Calculated properties

1. Rb3As7 (space group P-1, triclinic): HSE calculated Eg (direct) 2.08 eV
2. SrLu2ZnO5 (space group Cmcm, orthorhombic): r²SCAN D_calc 8.02 g/cc, formation energy ΔEcp relative to the most competing phases 63 meV atom⁻¹, cohesive energy Ec 6.03 eV per atom
3. BeB2O4 (space group Cmc21): HSE calculated Eg (direct) 9.92 eV
4. Cs2TlAsCl6 (space group Fm-3m, cubic): DD-r2SCANH with spin-orbit coupling calculated bandgap 1.9 eV
5. Be6O3N2 (space group R3m, rhombohedral): GGA-PBE D_calc 2.80 g/cc, formation energy ΔEcp relative to the most competing phases 45 meV atom⁻¹, cohesive energy Ec 5.77 eV per atom
6. TlCu2TaS4 (space group Ama2): r²SCAN ΔHf -0.8 eV per atom
7. Li2WO4 (space group I-4): GGA-PBE D_calc 4.41 g/cc, formation energy ΔEcp relative to the most competing phases 29 meV atom⁻¹, cohesive energy Ec 5.69 eV per atom
8. Pd2AuHg (space group Fm-3m, cubic): GGA-PBE centroid of the occupied gold d states -3.71 eV